DFT results

Formula	Space group	System	Method	Remark	Result
In3Pd2TiZr2	Amm2, #38	-	DFT (PBEsol)	-	density of states within about 0.2 eV of the Fermi level 0.800 states/eV per atom; spin polarisation near the Fermi level 6.58 %; largest spin moment on one atom 0.235 μB
Sc3As2S	Immm	-3% biaxial strain in the (100) plane	MS0	doubtful: the average over energy may be far from the value at the Fermi level itself, and can even change the other way	density of states within about 0.2 eV of the Fermi level 0.272 states/eV per atom
Sb3GaN2As2	Cmm2, #35	-	DFT-LDA	-	density of states within about 0.2 eV of the Fermi level 0.272 states/eV per atom
Ga4V2Mg	I4/mmm, #139	-	r²SCAN+rVV10	-	density of states within about 0.2 eV of the Fermi level 0.429 states/eV per atom
WTaAs2	Imm2, #44	-	r2SCAN meta-GGA	-	density of states within about 0.2 eV of the Fermi level 0.339 states/eV per atom; mean Fermi velocity 5.188 10⁵ m/s; shear modulus (Hill average) 109.0 GPa; Young's modulus (Hill average) 277.3 GPa; Poisson's ratio (Hill average) 0.272; longitudinal speed of sound in a polycrystal 5.228 km/s
AgTiZr	I4mm, #107	+2% [100] uniaxial strain, lateral dimensions fixed	HSE06 hybrid DFT	-	density of states within about 0.2 eV of the Fermi level 0.361 states/eV per atom; mean Fermi velocity 5.031 10⁵ m/s; energy relative to the unstrained cell 4.012 meV/atom; uniaxial stress, positive in tension 3.367 GPa
Sc2Sn	I4/mmm	-	DFT-LDA	-	density of states within about 0.2 eV of the Fermi level 1.792 states/eV per atom; mean Fermi velocity 2.124 10⁵ m/s
MgRh5	P-62m	-	HSE06 hybrid DFT	-	density of states within about 0.2 eV of the Fermi level 0.594 states/eV per atom
perovskite AlTi3C	-	-1.2% (001) biaxial strain	TPSS	-	density of states within about 0.2 eV of the Fermi level 0.580 states/eV per atom; energy relative to the unstrained cell 5.977 meV/atom; mean in-plane stress, positive in tension -4.853 GPa
ZnCo2Ba2	R-3m, #166	-	DFT-LDA	-	density of states within about 0.2 eV of the Fermi level 1.191 states/eV per atom; spin polarisation near the Fermi level -35.08 %; largest spin moment on one atom 1.103 μB
MgMnNi4Au2N2	I4/mmm	-1% biaxial strain in the (100) plane	DFT-LDA	not the ground state	density of states within about 0.2 eV of the Fermi level 0.569 states/eV per atom; spin polarisation near the Fermi level -5.29 %; largest spin moment on one atom 2.975 μB
TaSi	Pnma, #62	-	r²SCAN+rVV10	-	density of states within about 0.2 eV of the Fermi level 0.465 states/eV per atom
La2NCl	R-3m, #166	cell parameters taken from La2CCl	AM05	-	density of states within about 0.2 eV of the Fermi level 0.307 states/eV per atom; mean Fermi velocity 3.650 10⁵ m/s
Ta2Se	P4/nmm, #129	+2.4% axial strain in the [100] direction	rVV10	-	density of states within about 0.2 eV of the Fermi level 0.649 states/eV per atom; energy relative to the unstrained cell 5.324 meV/atom; uniaxial stress, positive in tension 3.687 GPa
In3S	R-3m, #166	cell parameters taken from In3Se	r2SCAN meta-GGA	-	density of states within about 0.2 eV of the Fermi level 0.336 states/eV per atom; mean Fermi velocity 8.452 10⁵ m/s; Drude plasma energy (mean over directions) 5.160 eV; Drude plasma energy (along c) 5.214 eV; resistivity times mean free path, ρλ (mean over directions) 17.30 10⁻¹⁶ Ω m²; resistivity times mean free path, ρλ (in the basal plane) 18.11 10⁻¹⁶ Ω m²
BAl3P3Sb	Pmm2, #25	-	DFT (PBEsol)	-	density of states within about 0.2 eV of the Fermi level 0.149 states/eV per atom; shear modulus (Hill average) 37.38 GPa; Young's modulus (Hill average) 97.81 GPa; Poisson's ratio (Hill average) 0.308; Vickers hardness (empirical estimate) 5.644 GPa; longitudinal speed of sound in a polycrystal 6.481 km/s
TaZrK2O6	Fm-3m, #225	-	HSE06 hybrid DFT	-	density of states within about 0.2 eV of the Fermi level 0.442 states/eV per atom; shear modulus (Hill average) 98.76 GPa; Young's modulus (Hill average) 248.8 GPa; elastic constant C11 372.9 GPa; elastic constant C12 71.95 GPa; elastic constant C44 74.04 GPa
TaNi2B4	Immm	-	rVV10	-	density of states within about 0.2 eV of the Fermi level 0.392 states/eV per atom
NbZn2Ga	P4/mmm	-0.75% uniaxial strain along [100]	DFT (PBEsol)	-	density of states within about 0.2 eV of the Fermi level 0.214 states/eV per atom; mean Fermi velocity 7.481 10⁵ m/s; energy relative to the unstrained cell 0.543 meV/atom; uniaxial stress, positive in tension -1.532 GPa
AlMoV4	P4/mmm, #123	-	mTASK	-	density of states within about 0.2 eV of the Fermi level 0.718 states/eV per atom
LaPdAsF	P4/nmm	-	r2SCAN meta-GGA	-	density of states within about 0.2 eV of the Fermi level 0.903 states/eV per atom
Hf2Nb2GeSi	P4mm, #99	cell parameters taken from Nb2Ti2GeSi	optB86b-vdW	-	density of states within about 0.2 eV of the Fermi level 0.564 states/eV per atom
RuZrHf2N4	P4mm, #99	-	rVV10	-	density of states within about 0.2 eV of the Fermi level 0.385 states/eV per atom
SnGaLi	Fmmm, #69	-	HSE06 hybrid DFT	-	density of states within about 0.2 eV of the Fermi level 0.201 states/eV per atom
Nb2Ba2Se2OF2	I4/mmm, #139	-	GAM	doubtful	density of states within about 0.2 eV of the Fermi level 0.509 states/eV per atom
AlMg3Ba2	R-3m, #166	-	HSE06 hybrid DFT	-	density of states within about 0.2 eV of the Fermi level 0.739 states/eV per atom; shear modulus (Hill average) 16.29 GPa; Young's modulus (Hill average) 40.44 GPa; elastic constant C11 48.19 GPa; elastic constant C12 17.36 GPa; elastic constant C13 13.95 GPa
Cu2NbTiSi4	P4mm, #99	-	DFT (PBEsol)	-	density of states within about 0.2 eV of the Fermi level 0.229 states/eV per atom; shear modulus (Hill average) 113.0 GPa; Young's modulus (Hill average) 275.1 GPa; elastic constant C11 289.2 GPa; elastic constant C12 123.1 GPa; elastic constant C13 98.37 GPa
MoNbN	P31m, #157	-	r²SCAN+rVV10	-	density of states within about 0.2 eV of the Fermi level 0.580 states/eV per atom
NbTiN	P4/nmm, #129	-	vdW-DF3-opt2	-	density of states within about 0.2 eV of the Fermi level 0.532 states/eV per atom
SnAuNi	I4/mmm, #139	-0.75% axial strain in the [100] direction	r²SCAN+rVV10	-	density of states within about 0.2 eV of the Fermi level 0.628 states/eV per atom; energy relative to the unstrained cell 0.318 meV/atom; uniaxial stress, positive in tension -0.775 GPa
CuPdSr2	R3m, #160	-1% (11-20) biaxial strain	r2SCAN meta-GGA	-	density of states within about 0.2 eV of the Fermi level 0.647 states/eV per atom; mean Fermi velocity 4.908 10⁵ m/s; energy relative to the unstrained cell 0.998 meV/atom; mean in-plane stress, positive in tension -0.479 GPa
TiHf2N2	R-3m, #166	+3.38% [0001]/[1-100] shear strain	r²SCAN+SOC	doubtful: the average over energy may be far from the value at the Fermi level itself, and can even change the other way	density of states within about 0.2 eV of the Fermi level 0.405 states/eV per atom